{"compound": "monoclinic RhPt2Pd8", "space_group": "No. 12", "system": "(1 1 0) facet, 11.2 Å thick film", "method": "hybrid DFT (HSE06)", "remark": "doubtful: it includes the strain energy of another functional's geometry", "surface energy [J/m2]": 1.75}
{"compound": "Ta8Ni", "space_group": "I4/mmm", "system": "(100) surface, 9.5 Å film", "method": "EAM (force field)", "surface energy [J/m2]": 2.40}
{"compound": "Rb2WBr6", "space_group": "Fm-3m", "system": "(111) surface, 17.9 Å film", "method": "DFT (PBEsol)", "surface energy [J/m2]": 0.08}
{"compound": "Rb2NaMnH6", "space_group": "P-3m1", "system": "(11-20) surface, 8.9 Å film", "method": "DFT (r2SCAN)", "surface energy [J/m2]": 0.28}
{"compound": "hexagonal Ti3Al", "space_group": "No. 194", "system": "(10-10) facet, 14.8 Å thick film", "method": "PET-OMAD-S (machine-learned potential)", "surface energy [J/m2]": 2.13}
{"compound": "monoclinic Nb2W6Mo3", "space_group": "No. 12", "system": "(1 1 0) facet, 8.8 Å thick film", "method": "DFT (PBEsol)", "surface energy [J/m2]": 3.43}
{"compound": "Heusler Co2MnGa", "system": "(1 1 0) facet, 6.0 Å thick film", "method": "DFT (PBEsol)", "surface energy [J/m2]": 2.45}
{"compound": "WRh", "space_group": "P4/mmm", "system": "(101) surface, 8.9 Å film", "method": "DFT (r2SCAN)", "surface energy [J/m2]": 2.80}
{"compound": "rhombohedral ZrTi6Ge4", "space_group": "No. 166", "system": "(0001) facet, 14.0 Å thick film", "method": "vdW-DF2", "remark": "doubtful: it includes the strain energy of another functional's geometry", "surface energy [J/m2]": 1.30}
{"compound": "CePdSb", "space_group": "P63/mmc", "system": "(11-20) surface, 4.6 Å film", "method": "DFT (PBEsol)", "surface energy [J/m2]": 1.11}
{"compound": "orthorhombic RuIrCo3", "space_group": "No. 44", "system": "(0 1 0) facet, 5.3 Å thick film", "method": "DFT (PBEsol)", "surface energy [J/m2]": 3.23}
{"compound": "Co2Ni", "space_group": "I4/mmm", "system": "(110) surface, 8.6 Å film", "method": "optPBE-vdW", "remark": "doubtful: it includes the strain energy of another functional's geometry", "surface energy [J/m2]": 2.50}
{"compound": "Ca4In2O", "space_group": "I41/amd", "system": "(001) surface, 20.5 Å film", "method": "HISS", "remark": "doubtful: it includes the strain energy of another functional's geometry", "surface energy [J/m2]": 0.80}
{"compound": "ZrF4", "space_group": "P21/c", "system": "(001) surface, 11.5 Å film", "method": "hybrid DFT (HSE06)", "surface energy [J/m2]": 0.53}
{"compound": "tetragonal Cr2As", "space_group": "No. 129", "system": "(1 0 0) facet, 7.0 Å thick film", "method": "PET-OMat-S (machine-learned potential)", "surface energy [J/m2]": 1.56}
{"compound": "rhombohedral Si4C3Sn", "space_group": "No. 160", "system": "(11-20) facet, 5.0 Å thick film", "method": "DFT (r2SCAN)", "surface energy [J/m2]": 1.47}